Simulation summary

## gas-phase dissociative electron attachment e⁻ + BMe2(AsH3) → BMe2⁻ + AsH3
r²SCAN-D4//ωB97X-D3(BJ) results
remark: not checked against measurements; the neutral has a lower form
0 K thermochemical threshold energy: 0.70 eV

## the gas-phase dissociative electron attachment e⁻ + N2F2 → NF⁻ + NF, parent molecule: difluorodiazene
CCSD(T)//ωB97X-D3(BJ) results
remark: not checked against measurements
0 K thermochemical threshold energy: 3.73 eV